Simulation summary

r²SCAN gives Mg on Al's site next to interstitial H in rhombohedral LaAlO3 in R-3c (in its lowest form at each charge) (remark: rough, as the host's stress is far from linear; not checked against measurements) a P_min (q = 0), lowest principal value of the elastic dipole tensor Pij (P > 0 for expansion) of 6.2 eV, a middle principal value of the elastic dipole tensor Pij at q = 0 (positive = expands the crystal) of 12.6 eV and a maximum eigenvalue of the elastic dipole tensor Pij for q = 0 (positive = expansive) of 18.2 eV.
r²SCAN predicts that Al on Si's site next to Se on Si's site in diamond cubic Si in Fd-3m (in its lowest form at each charge) has a minimum principal component of the elastic dipole tensor, charge state +1, Fermi level at the valence band maximum (positive for expansion) of 4.8 eV, a second-largest principal value of the elastic dipole tensor Pij at q = +1 with the Fermi level at the valence band edge (positive sign for expansion) of 6.3 eV and a largest eigenvalue of the defect force-dipole tensor at charge +1, with the Fermi level at the valence band edge (positive when the defect expands the lattice) of 6.3 eV.
DD-r2SCAN gives a defect pair of a tin-on-gallium substitution and a vacancy on the gallium sublattice (SnGa–VGa) in zincblende GaAs in F4̄3m, #216 (in its lowest form at each charge) a minimum principal component of the elastic dipole tensor, charge state -2, Fermi level at the valence band maximum (positive for expansion) of -2.7 eV, a second-largest principal value of the elastic dipole tensor Pij at q = -2 with the Fermi level at the valence band edge (positive sign for expansion) of -2.0 eV and a largest eigenvalue of the defect force-dipole tensor at charge -2, with the Fermi level at the valence band edge (positive when the defect expands the lattice) of -1.4 eV.
r²SCAN gives a defect pair of a zinc-on-gallium substitution and a vacancy on the antimony sublattice (ZnGa–VSb) in GaSb-I (in its lowest form at each charge) (remark: not checked against measurements) a minimum principal component of the elastic dipole tensor, charge state +2, Fermi level at the valence band maximum (positive for expansion) of 7.1 eV, a second-largest principal value of the elastic dipole tensor Pij at q = +2 with the Fermi level at the valence band edge (positive sign for expansion) of 9.5 eV and a largest eigenvalue of the defect force-dipole tensor at charge +2, with the Fermi level at the valence band edge (positive when the defect expands the lattice) of 9.5 eV.
DD-r2SCAN predicts that a defect pair of a silicon-on-gallium substitution and a native nitrogen interstitial (Si_Ga–Nᵢ) in alpha-GaN (in its lowest form at each charge) (remark: the pair may not be bound; not checked against measurements) has a minimum principal component of the elastic dipole tensor, charge state +2, Fermi level at the valence band maximum (positive for expansion) of 7.7 eV, a second-largest principal value of the elastic dipole tensor Pij at q = +2 with the Fermi level at the valence band edge (positive sign for expansion) of 9.6 eV and a largest eigenvalue of the defect force-dipole tensor at charge +2, with the Fermi level at the valence band edge (positive when the defect expands the lattice) of 17.5 eV.
PBEsol gives interstitial C in zinc-blende InP in F-43m (in the lowest form on its migration path) (remark: the same calculation in r2SCAN missed its lab check) a P_min (q = 0), lowest principal value of the elastic dipole tensor Pij (P > 0 for expansion) of 2.3 eV, a middle principal value of the elastic dipole tensor Pij at q = 0 (positive = expands the crystal) of 6.5 eV and a maximum eigenvalue of the elastic dipole tensor Pij for q = 0 (positive = expansive) of 9.7 eV.
HSE06 predicts that a defect pair of a silicon-on-lanthanum substitution and a zirconium-on-lanthanum substitution (SiLa–ZrLa) in A-type La₂O₃ (in its lowest form at each charge) (remark: not checked against measurements) has a minimum principal component of the elastic dipole tensor, charge state +2, Fermi level at the valence band maximum (positive for expansion) of -19.8 eV, a second-largest principal value of the elastic dipole tensor Pij at q = +2 with the Fermi level at the valence band edge (positive sign for expansion) of -16.1 eV and a largest eigenvalue of the defect force-dipole tensor at charge +2, with the Fermi level at the valence band edge (positive when the defect expands the lattice) of 4.7 eV.
HSE06 gives Ga on Si's site next to P on Si's site in α-quartz SiO2 in P3221 (in its lowest form at each charge) (remark: not checked against measurements) a P_min (q = 0), lowest principal value of the elastic dipole tensor Pij (P > 0 for expansion) of -3.2 eV, a middle principal value of the elastic dipole tensor Pij at q = 0 (positive = expands the crystal) of -0.7 eV and a maximum eigenvalue of the elastic dipole tensor Pij for q = 0 (positive = expansive) of 3.9 eV.